Calculated properties

compound; symmetry; functional; transverse wave speed c_T in a polycrystalline solid [km/s]; Debye temperature derived from elastic moduli [K]
Ga4As2PBi; P-42m; SG4; 2.398; 276.1
In3ZnEu2; Cm, no. 8; PET-OMat-S (machine-learned potential); 1.858; 204.1